DFT results

LDA gives Co7Pd2 (space group P-62m, no. 189) (remark: doubtful: it includes the strain energy of another functional's geometry) a ΔHf of 0.2 eV atom⁻¹.
vdW-DF-cx gives B6Hf2Mg (space group P6/mmm, no. 191) (remark: doubtful: it includes the strain energy of another functional's geometry) a ΔHf of -0.8 eV atom⁻¹.
GGA-PBEsol gives SnV2 (space group I4/mmm, no. 139) a ΔHf of -0.1 eV atom⁻¹.
GGA-PBEsol gives HfScIr2 (space group P42/mmc) a ΔHf of -0.9 eV atom⁻¹.
LAK predicts that InAl7P2As6 (space group Pm) (remark: doubtful: it includes the strain energy of another functional's geometry) has a ΔHf of -0.6 eV atom⁻¹.
HSE gives MgO16P4ZnZr2 (space group C2/m, no. 12) (remark: doubtful: it includes the strain energy of another functional's geometry) a ΔHf of -2.7 eV atom⁻¹.
PET-OMat-S (machine-learned potential) predicts that FeIr4 (space group C2/m, no. 12) has a ΔHf of -0.1 eV atom⁻¹.
HSE predicts that BiHf2SbTi2 (space group I4mm, no. 107) has a ΔHf of -0.4 eV atom⁻¹.
r²SCAN+D4 gives BiCu3In2 (space group Amm2, no. 38) (remark: doubtful: it includes the strain energy of another functional's geometry) a ΔHf of 0.2 eV atom⁻¹.
LDA predicts that Ag5Si (space group P-62m, no. 189) has a ΔHf of 0.1 eV atom⁻¹.
r²SCAN predicts that Ag3P (space group Pm-3m, no. 221) has a ΔHf of 0.2 eV atom⁻¹.
PET-OMat-S (machine-learned potential) predicts that As5B6N (space group Pmm2, no. 25) has a ΔHf of 0.1 eV atom⁻¹.